[DFT-HSE06] zinc-blende gallium arsenide, tin–vacancy defect pair (Sn_{Ga}–V_{Ga}), charge 0, spin 1, about Cs symmetry, nucleus: As with 3 Ga at 2.44 to 2.46 Å, with the most spin (remark: probably depends on the cell's size; the isotropic part lacks core polarization; in a test radical the isotropic part was over 25% off the all-electron value): ⁷⁵As isotropic hfcc = 182 MHz, b(⁷⁵As) (anisotropic hf term, A∥ = a + 2b) = 65.9 MHz